First-principles data

GGA-PBEsol predicts that Ta2IrCo5 (Amm2) has an elastic Debye temperature of 448.0 K.
LDA predicts that TiInN2 (P4/mmm) has an elastic Debye temperature of 589.3 K.
GFN1-xTB (tight binding) gives CSi7 (Pmm2) an elastic Debye temperature of 607.5 K.
PET-MAD-S 1.6 (machine-learned potential) gives wurtzstannite Ag2ZnSnS4 an elastic Debye temperature of 209.3 K.
r²SCAN predicts that SiSn (Imm2) has an elastic Debye temperature of 299.4 K.
r²SCAN predicts that monoclinic ZrO2 (P2_1/c) has an elastic Debye temperature of 581.9 K.
GGA-PBE predicts that Li2VNbO6 (R-3) has an elastic Debye temperature of 743.8 K.
GGA-PBE gives ZnSiN2 (P3m1) an elastic Debye temperature of 661.7 K.
In the lab, CdS (P63mc) shows a Debye temperature of 219 K. GGA-PBE predicts that wurtzite CdS (P63mc) has an elastic Debye temperature of 218.0 K.
GGA-PBE gives GaAlN2 (P3m1) an elastic Debye temperature of 729.2 K.
GGA-PBEsol predicts that La4Y2O9 (R3) has an elastic Debye temperature of 336.4 K.
LDA gives CoCdSb2S2 (Pm) an elastic Debye temperature of 285.1 K.
GGA-PBEsol gives GaAl2N3 (P3m1) an elastic Debye temperature of 776.4 K.
GGA-PBE gives CrTe (Fm-3m) an elastic Debye temperature of 250.2 K.
LDA predicts that CuPt-ordered Ga2PAs (R3m) has an elastic Debye temperature of 387.5 K.
PBE+D3(BJ) predicts that Mg4ZnSe5 (I4/m) has an elastic Debye temperature of 390.6 K.